{"formula": "ferroelectric orthorhombic hafnium(IV) oxide", "case": "pair made of a F substitutional on O and the Hf vacancy", "xc": "r2SCAN", "remark": "F_O–v_Hf(+1) can rearrange into a lower defect; the host may rearrange around F_O–v_Hf(+1); F_O–v_Hf can rearrange into a lower defect; v_Hf(0) can rearrange into a lower defect; the host may rearrange around v_Hf(0); v_Hf can rearrange into a lower defect", "pairing energy for (F(O)-V(Hf))⁺¹ from F(O)⁺¹ + V(Hf)⁰ (> 0 is attractive) [eV]": 0.58}
{"formula": "rutile GeO2", "sg": "P42/mnm", "case": "F on O's site next to a vacancy of Ge", "xc": "HSE06", "remark": "F_O–v_Ge(+1) can rearrange into a lower defect; the host may rearrange around F_O–v_Ge(+1); F_O–v_Ge can rearrange into a lower defect; v_Ge(0) can rearrange into a lower defect; the host may rearrange around v_Ge(0); v_Ge can rearrange into a lower defect", "pairing energy for (F(O)-V(Ge))⁺¹ from F(O)⁺¹ + V(Ge)⁰ (> 0 is attractive) [eV]": 1.33}
{"formula": "cubic yttrium sesquioxide", "case": "pair made of an Al substitutional on Y and a Ca substitutional on Y", "xc": "HSE06", "remark": "the host may rearrange around Al_Y–Ca_Y(+1); the host may rearrange around Ca_Y(+1)", "pairing energy for Fermi level at the host's own trapped hole's level (> 0 is attractive) [eV]": 0.11}
{"formula": "monoclinic zirconium(IV) oxide", "case": "pair made of a Cl substitutional on O and a La substitutional on Zr", "xc": "PBE0", "remark": "the host may rearrange around Cl_O(+3); the host may rearrange around La_Zr(+1)", "pairing energy for (Cl(O)-La(Zr))⁺⁴ from Cl(O)⁺³ + La(Zr)⁺¹ (> 0 is attractive) [eV]": 0.90}
{"formula": "low quartz (silicon(IV) oxide)", "case": "pair made of a C substitutional on O and Li in an interstitial position", "xc": "HSE06", "pairing energy for (C(O)-Li(i))⁰ from C(O)⁻¹ + Li(i)⁺¹ (> 0 is attractive) [eV]": 1.70, "pairing energy for (C(O)-Li(i))⁻¹ from C(O)⁻² + Li(i)⁺¹ (> 0 is attractive) [eV]": 3.05}
{"formula": "cuprite (red copper oxide)", "case": "pair made of a N substitutional on O and a Zn substitutional on Cu", "xc": "HSE06", "pairing energy for (N(O)-Zn(Cu))⁰ from N(O)⁻¹ + Zn(Cu)⁺¹ (> 0 is attractive) [eV]": 0.93}
{"formula": "ordered Hf0.5Zr0.5O2", "sg": "Pc, No. 7", "case": "pair made of an Al substitutional on Hf and a Ta substitutional on Hf, chemically ordered alloy", "xc": "r2SCAN", "remark": "some electrons of Al_Hf–Ta_Hf(-5) may be the host's own; Al_Hf–Ta_Hf(-5) may not be converged; some electrons of Ta_Hf(-4) may be the host's own", "pairing energy for (Al(Hf)-Ta(Hf))⁻⁵ from Al(Hf)⁻¹ + Ta(Hf)⁻⁴ (> 0 is attractive) [eV]": -0.18}
{"formula": "4H-SiC", "sg": "P63mc", "case": "Ti on Si's site next to a vacancy of Si", "xc": "HSE06", "remark": "Ti_Si–v_Si can rearrange into a lower defect; v_Si can rearrange into a lower defect", "pairing energy for (Ti(Si)-V(Si))⁻² from Ti(Si)⁰ + V(Si)⁻² (> 0 is attractive) [eV]": 0.46, "pairing energy for (Ti(Si)-V(Si))⁻³ from Ti(Si)⁰ + V(Si)⁻³ (> 0 is attractive) [eV]": 0.54}
{"formula": "h-boron nitride", "sg": "P63/mmc, No. 194", "case": "pair made of the B vacancy and the N vacancy", "xc": "PBE0", "remark": "the host may rearrange around v_B–v_N(+1); v_B can rearrange into a lower defect", "pairing energy for (V(B)-V(N))⁺¹ from V(B)⁰ + V(N)⁺¹ (> 0 is attractive) [eV]": 3.57}
{"formula": "2H-moly disulfide", "case": "pair made of a C substitutional on S and a W substitutional on Mo", "xc": "HSE06", "pairing energy for (C(S)-W(Mo))⁰ from C(S)⁰ + W(Mo)⁰ (> 0 is attractive) [eV]": 0.01, "pairing energy for (C(S)-W(Mo))⁻¹ from C(S)⁻¹ + W(Mo)⁰ (> 0 is attractive) [eV]": 0.00}
{"formula": "calcium difluoride", "sg": "Fm-3m, No. 225", "case": "pair made of a La substitutional on Ca and a Na substitutional on Ca", "xc": "HSE06", "pairing energy for (La(Ca)-Na(Ca))⁺¹ from La(Ca)⁺¹ + Na(Ca)⁰ (> 0 is attractive) [eV]": 0.21, "pairing energy for (La(Ca)-Na(Ca))⁰ from La(Ca)⁺¹ + Na(Ca)⁻¹ (> 0 is attractive) [eV]": 0.59, "pairing energy for (La(Ca)-Na(Ca))⁻¹ from La(Ca)⁰ + Na(Ca)⁻¹ (> 0 is attractive) [eV]": 0.10}
{"formula": "rutile tin(IV) oxide", "sg": "P42/mnm, No. 136", "case": "pair made of a Ga substitutional on Sn and a Zn substitutional on Sn", "xc": "r2SCAN", "remark": "the host may rearrange around Ga_Sn–Zn_Sn(-1)", "pairing energy for (Ga(Sn)-Zn(Sn))⁻¹ from Ga(Sn)⁻¹ + Zn(Sn)⁰ (> 0 is attractive) [eV]": 0.21}